Simulation summary

| crystal | system | functional | remark | result |
|---|---|---|---|---|
| hydrogen-passivated Si0.5Ge0.5(100)-2×1 surface (one H on each dimer atom) | surface Si atom (bonded to Si and Ge, and to 2 F of the adsorbate; 0.6 Å below the adsorbate-free surface's top heavy atom) beside reacted ClF3 (split into Cl (on Si) and 3 × F (on Si)), coverage 0.82 × 10¹⁴ cm⁻² | HSE06 ΔSCF on r²SCAN+rVV10 geometries | one random arrangement of the alloy; other products may be lower | Si 2p3/2 binding energy (referenced to the vacuum level of the adsorbate-free surface, calibrated to one measured line) 106.16 eV; Si 2p3/2 chemical shift referenced to the substrate's own Si 2p3/2 line 2.16 eV |
| Si-terminated bare CoSi2(111) surface (outermost trilayer Si-Co-Si) | surface Si atom (bonded to 3 Co and 2 Si, and to Cl and Ti of the adsorbate; level with the adsorbate-free surface's top heavy atom; one of 2 alike) beside intact adsorbed TiCl4, coverage 0.91 × 10¹⁴ cm⁻² | PBEsol ΔSCF on r²SCAN+rVV10 geometries | its lab check passed, but had no case like this; at best metastable, as a reacted form is lower | Fermi-referenced Si 2p3/2 XPS binding energy calibrated to a single measured peak 99.68 eV; Si 2p3/2 chemical shift referenced to the substrate's own Si 2p3/2 line 0.10 eV |
| bare Si(100), with buckled dimers (p(2×2)) | surface Si atom (bonded to 3 Si, and to N of the adsorbate; 0.2 Å below the adsorbate-free surface's top heavy atom) beside intact adsorbed Sn(NMe2)4, coverage 0.85 per nm² | HSE06 ΔSCF on r²SCAN+rVV10 geometries | its lab check passed, but had no case like this; at best metastable, as a reacted form is lower | Si 2p3/2 binding energy (referenced to the vacuum level of the adsorbate-free surface, calibrated to one measured line) 105.08 eV; Si 2p3/2 chemical shift referenced to the substrate's own Si 2p3/2 line 0.79 eV |
| α-cristobalite SiO2(101) with 4.9 Q³ silanols/nm² | Si atom (in C4H12N2Si; bonded to H and 2 N, and to O of the surface) of the adsorbed product of the step O-SiH(NMe2)2* + H → O-SiH(NMe2)(NMeCH2)* + H2 (earlier: SiH(NMe2)3 binds at O-H and loses NMe2 as HNMe2), coverage 0.61 × 10¹⁴ cm⁻² | PBEsol ΔSCF on r²SCAN+rVV10 geometries | its lab check passed, but had no case like this; the product may have lower forms | Si 2p3/2 binding energy (referenced to the vacuum level of the adsorbate-free surface, calibrated to one measured line) 107.08 eV; Si 2p3/2 chemical shift referenced to the substrate's own Si 2p3/2 line -1.32 eV |
| clean (010) face of orthorhombic NiSi (Pnma, shortest axis b) | surface Si atom (bonded to 4 Ni, and to O of the adsorbate; 0.1 Å above the adsorbate-free surface's top heavy atom) beside adsorbed atomic O, coverage 0.89 × 10¹⁴ cm⁻² | RPBE ΔSCF on r²SCAN+rVV10 geometries | its lab check passed, but had no case like this; the thin slab distorts; the surface is metastable, as it has a lower form; a bond of the surface opens | Fermi-referenced Si 2p3/2 XPS binding energy calibrated to a single measured peak 99.84 eV; Si 2p3/2 chemical shift referenced to the substrate's own Si 2p3/2 line 0.16 eV |
| Ru(0001) (clean surface) | Si atom (bonded to 3 Ru of the surface) of the adsorbed product of the step SiH2* → SiH* + H* (earlier: SiH4 dissociates at its bond to H, then the fragment gives H to the face), coverage 0.99 × 10¹⁴ cm⁻² | r²SCAN ΔSCF on r²SCAN+rVV10 geometries | its lab check passed, but had no case like this; one H had left the Si atom beforehand, which the equation doesn't show; the product may have lower forms | Fermi-referenced Si 2p3/2 XPS binding energy calibrated to a single measured peak 98.41 eV |
| β-Si3N4(0001) slab terminated by 6.0 NH2 and 6.0 NH per square nanometer of surface | - | PBEsol ΔSCF on r²SCAN+rVV10 geometries | its lab check passed, but had no case like this | interior Si 2p3/2 BE (depth ≈ 4 Å, vs. E_vac, one-point calibration to experiment) 104.55 eV; interior N 1s BE (depth ≈ 4 Å, vs. E_vac, one-point calibration to experiment) 400.55 eV |
| a-InGaZnO4 (6.9 OH/nm²) | Si atom (in C6H15O3Si; bonded to 3 O, and to O of the surface) of the adsorbed product of the step O-H* + Si(OEt)4 → O-Si(OEt)3* + EtOH, coverage 0.86 × 10¹⁴ cm⁻² | r²SCAN ΔSCF on r²SCAN+rVV10 geometries | its lab check passed, but had no case like this; one small patch, and a learned potential made the glass; the surface is metastable, as it has a lower form; the product may have lower forms | Si 2p3/2 binding energy (referenced to the vacuum level of the adsorbate-free surface, calibrated to one measured line) 106.84 eV |
| bare (001) surface of C54-TiSi2 | surface Si atom (bonded to 2 Si and 3 Ti, and to N of the adsorbate; level with the adsorbate-free surface's top heavy atom; one of 2 alike) beside intact adsorbed N2O, coverage 0.64 × 10¹⁴ cm⁻² | RPBE ΔSCF on r²SCAN+rVV10 geometries | its lab check passed, but had no case like this; the thin slab distorts; the surface is metastable, as it has a lower form; at best metastable, as a reacted form is lower | Fermi-referenced Si 2p3/2 XPS binding energy calibrated to a single measured peak 99.56 eV; Si 2p3/2 chemical shift referenced to the substrate's own Si 2p3/2 line 0.48 eV |
| O-terminated TiN(111) (1 ML of O on the sites of the next N layer, with H on one third of the O atoms) | Si atom (in C7H18NSi, which has no bond to the surface; bonded to N and 3 C) of reacted trimethyl(pyrrolidino)silane (turned into C7H18NSi (with H from the slab, with no bond to the surface)), coverage 1.08 × 10¹⁴ cm⁻² | RPBE ΔSCF on r²SCAN+rVV10 geometries | its lab check passed, but had no case like this; an idealized termination; other products may be lower; the hole is probably overscreened in this small cell; a charge-transfer final state, so the main line may lie higher | Fermi-referenced Si 2p3/2 XPS binding energy calibrated to a single measured peak 102.77 eV |
| hydroxylated α-Al2O3(0001) slab carrying 15.3 bridging OH groups per square nanometer of surface | Si atom (in C2H6Si; bonded to 2 C, and to 2 O of the surface) of the adsorbed product of the step O-H* + O-SiMe2(NMe2)* → (O)2SiMe2* + HNMe2 (earlier: SiMe2(NMe2)2 binds at O-H and loses NMe2 as HNMe2), coverage 0.73 × 10¹⁴ cm⁻² | r²SCAN ΔSCF on r²SCAN+rVV10 geometries | its lab check passed, but had no case like this; the product may have lower forms | Si 2p3/2 binding energy (referenced to the vacuum level of the adsorbate-free surface, calibrated to one measured line) 105.19 eV |